{"compound": "Li2TaNbO6", "space_group": "C2/m", "method": "GGA-PBE", "density [g cm⁻³]": 5.077, "mean NN distance [Å]": 1.982, "unit-cell edge length a [Å]": 5.099, "length of lattice vector b [Å]": 9.726, "unit cell dimension c [Å]": 10.29, "β angle of the conventional unit cell [degrees]": 100.4}